Simulation summary

| formula | system | functional | remark | result |
|---|---|---|---|---|
| thermal AB-cycle ALD of Mo5Si3 (A = MoBr4, B = SiH3Cl) on Si-terminated Mo5Si3(110) | doses: 10 Pa for 2 s then 100 Pa for 10 s, with 5 s purges | a mean-field microkinetic model on rev-vdW-DF2 (worse than guessing on published processes) | this model missed its lab check; growth from the precursor alone may be false; some by-products' volatility is assumed; no growth of Mo5Si3, with solid MoBr2 favoured; that may be false, as this functional puts deposition too far uphill | net growth per cycle (GPC) of Mo at 100 °C 0.00 atoms/nm²; net growth per cycle (GPC) of Si at 100 °C 0.00 atoms/nm² |
| thermal atomic layer deposition of MoSi2 on the Si-terminated (10-11) surface of hexagonal MoSi2 using MoF6 followed by SiH2I2 | doses: 10 Pa for 2 s then 100 Pa for 10 s, with 5 s purges | a mean-field microkinetic model on RPBE//rev-vdW-DF2 (worse than guessing on published processes) | this model missed its lab check; some by-products' volatility is assumed; saturation is unsure, as dense layers rebuild the surface; no growth of MoSi2; that may be false, as this functional puts deposition too far uphill | net growth per cycle (GPC) of Mo at 400 °C 0.00 atoms/nm²; net growth per cycle (GPC) of Si at 400 °C 0.00 atoms/nm² |
| thermal ALD of Mo on Mo(110) from Mo(PhMe)2, then HI, then H2 | doses: 10 Pa for 2 s then 100 Pa for 10 s then 100 Pa for 10 s, with 5 s purges | a mean-field microkinetic model on optB88-vdW//rev-vdW-DF2 (worse than guessing on published processes) | this model missed its lab check; the model has no sink for the precursor's carbon, so any that stays limits growth; no growth of Mo, with solid C favoured; that may be false, as this functional puts deposition too far uphill | net growth per cycle (GPC) of Mo at 200 °C 0.00 atoms/nm² |